uncovered (110) face of tungsten, N atom (in C4H12N2Sn; bonded to 2 C and Sn) of reacted Sn(NMe2)4 (split into C4H12N2Sn (on W) and 2 × C2H6N (on W)), coverage 0.88 per nm²
functional: r2SCAN ΔSCF on r2SCAN+rVV10 geometries
remark: not checked against measurements; other products may be lower
initial-state part of the N 1s shift (relative to N bonded to 2 C and Sn in gaseous Sn(NMe2)4, after adding the adsorbate-free surface's work function): 1.56 eV

Si3N4 on the polar faces of Al0.25Ga0.75N, N atom (bonded to 3 Si at 1.73 to 1.86 Å; 3.0 Å from the defect's centre; 3.9 Å into the amorphous Si3N4 from the interface at the N face (000-1) of Al0.25Ga0.75N) at an N vacancy (charge +2; spin moment 1 μB; 1.8 Å into the amorphous Si3N4 from the interface at the N face (000-1) of Al0.25Ga0.75N) in a stack
functional: PBEsol ΔSCF on HSE06 geometries
remark: atoms' shifts narrowly missed their lab check; one small model of the interface; includes this model's interface dipole
initial-state part of the N 1s shift (relative to the mean line inside the Al0.25Ga0.75N without the defect): 0.75 eV
final-state (screening) part of the N 1s shift (relative to the mean line inside the Al0.25Ga0.75N without the defect): 0.39 eV

hydroxylated (0001) slab of hexagonal La$_2$O$_3$ (OH coverage: 10.0 nm⁻²), N atom (in C9H17N2Zr; bonded to 2 C and Zr; accepting an H bond from O; one of 2 alike) of the adsorbed product of the step O-H* + ZrCp(NMe2)3 → O-Zr(C5H5)(NMe2)2* + HNMe2, coverage 0.83 per nm²
functional: r2SCAN ΔSCF on r2SCAN+rVV10 geometries
remark: not checked against measurements; one of several forms of this termination; the surface is metastable, as it has a lower form; the product may have lower forms
initial-state part of the N 1s shift (relative to N bonded to 2 C and Zr in gaseous ZrCp(NMe2)3): -1.03 eV

β-Si$_3$N$_4$ (0001) surface without adsorbates, surface N atom (bonded to Si, and to W of the adsorbate; 0.1 Å below the adsorbate-free surface's top heavy atom) beside reacted WF6 (split into F4W (on N and Si) and 2 × F (on Si)), coverage 0.67 per nm²
functional: r2SCAN ΔSCF on r2SCAN+rVV10 geometries
remark: its lab check passed, but had no case like this; the surface is metastable, as it has a lower form; other products may be lower
initial-state part of the N 1s shift (relative to the substrate's own line): 2.08 eV

bare, unpassivated (100) TiN, N atom (in C9H24HfN3; bonded to 2 C and Hf, and to Ti of the surface; one of 2 alike) of the adsorbed product of the step Hf(NEtMe)4 → Hf(NEtMe)3* + NEtMe*, coverage 0.86 per nm²
functional: r2SCAN ΔSCF on r2SCAN+rVV10 geometries
remark: not checked against measurements; the product may have lower forms
initial-state part of the N 1s shift (relative to N bonded to 2 C and Hf in gaseous Hf(NEtMe)4, after adding the adsorbate-free surface's work function): 1.16 eV

uncovered (0001) face of ruthenium, N atom (bonded to 2 C and Ta; one of 2 alike) of intact adsorbed Ta(NMe2)5, coverage 0.99 per nm²
functional: r2SCAN ΔSCF on r2SCAN+rVV10 geometries
remark: not checked against measurements; at best metastable, as a reacted form is lower
initial-state part of the N 1s shift (relative to N bonded to 2 C and Ta in gaseous Ta(NMe2)5, 1.44, 1.45 and 2.03 Å from its heavy neighbours, after adding the adsorbate-free surface's work function): 1.85 eV

α-cristobalite SiO2(101) with 4.9 single silanols per nm², N atom (in Cl2H2MoNO; bonded to 2 H and Mo; donating an H bond to O) of the adsorbed product of the step O-MoOCl3* + NH3 → O-MoOCl2(NH2)* + HCl (earlier: MoOCl4 binds at O-H and loses Cl as HCl), coverage 0.61 per nm²
functional: r2SCAN ΔSCF on r2SCAN+rVV10 geometries
remark: not checked against measurements; the product may have lower forms
initial-state part of the N 1s shift (relative to N bonded to 3 H in gaseous NH3): 1.95 eV

clean CoSi$_2$(111) surface with Si–Co–Si trilayer termination, N atom (bonded to 2 C and Zr) of intact adsorbed Zr(NEtMe)4, coverage 0.91 per nm²
functional: r2SCAN ΔSCF on r2SCAN+rVV10 geometries
remark: not checked against measurements
initial-state part of the N 1s shift (relative to N bonded to 2 C and Zr in gaseous Zr(NEtMe)4, after adding the adsorbate-free surface's work function): 2.15 eV

bare NiAl(110), N atom (bonded to 2 C and Hf; one of 2 alike) of intact adsorbed Hf(NMe2)4, coverage 1.08 per nm²
functional: r2SCAN ΔSCF on r2SCAN+rVV10 geometries
remark: not checked against measurements
initial-state part of the N 1s shift (relative to N bonded to 2 C and Hf in gaseous Hf(NMe2)4, after adding the adsorbate-free surface's work function): 1.55 eV